Within r2SCAN+rVV10, wurtzite AlN with 4.17% La on the cation sublattice (no applied stress, one quasirandom Al46La2N48 supercell, single-domain homogeneous reversal by way of the h-BN-type structure) is found to have a volume per cation site (at the transition state) of 20.34 Å³, a c/a ratio (at the transition state) of 1.277 and a calculated band gap (at the transition state) of 3.4 eV. Within r2SCAN+rVV10, t-Hf0.5Zr0.5O2:Ga (P42/nmc) with 12.5% Ga on the cation sublattice and 3.12% charge-compensating V_O on the O sublattice (film constrained in plane to the (001) net of the polar phase, biaxially strained by -2%, own lowest-energy orientation, alloy modeled by one Hf14Zr14Ga4O62 SQS) (remark: the tetragonal cell is distorted, and is tetragonal only on average) is found to have a volume per cation site of 32.34 Å³ and a mean in-plane stress (positive if tensile) of -5.6 GPa. vacancy-compensated Ba-doped HfO2 (monoclinic, P21/c) with 3.12% Ba on cation sites and 1.56% vacancies on O sites (film constrained in plane to the (111) net of the polar phase, biaxially strained by -1%, own lowest-energy orientation, alloy modeled by one Hf31BaO63 SQS) was studied in r2SCAN+rVV10, where its volume per cation site equals 34.85 Å³ and its mean in-plane stress (positive if tensile) equals -0.6 GPa. Within r2SCAN+rVV10, Pca2₁ HfO2 with 3.12% Mg on cation sites, compensated by vacancies on 1.56% of O sites (film constrained in plane to the (001) net of the polar phase, biaxially strained by +1%, own lowest-energy orientation, alloy modeled by one Hf31MgO63 SQS) is found to have a volume per cation site of 33.36 Å³ and a mean in-plane stress (positive if tensile) of 2.4 GPa. Ca- and W-codoped o-Hf0.5Zr0.5O2 (Pca2₁), Ca at 6.25% and W at 6.25% of the cation sublattice (cell and ions relaxed to zero stress, single Hf14Zr14Ca2W2O64 SQS cell) was studied in r2SCAN+rVV10, where its volume per cation site equals 33.63 Å³ and its mean polar displacement of the anions from their fluorite sites equals 0.281 Å. Within r2SCAN+rVV10, wurtzite AlN with 8.33% Y on the cation sublattice ((0001)-oriented film at +3% biaxial strain, single Al44Y4N48 special quasirandom structure) is found to have a volume per cation site of 22.61 Å³, a c/a ratio of 1.505, a mean internal parameter u of 0.3947 and a mean in-plane stress (positive if tensile) of 11.2 GPa. wurtzite GaN ((0001) film at +1% biaxial strain) was studied in r2SCAN+rVV10, where its volume per cation site equals 22.95 Å³, its c/a ratio equals 1.605, its mean internal parameter u equals 0.3792 and its mean in-plane stress (positive if tensile) equals 4.3 GPa. Li-Al co-doped wurtzite ZnO with 16.7% Li and 16.7% Al on the cation sites (cell and ions relaxed to zero stress, single Zn32Li8Al8O48 SQS cell) was studied in r2SCAN+rVV10, where its volume per cation site equals 22.30 Å³, its c/a ratio equals 1.597 and its mean internal parameter u equals 0.3814.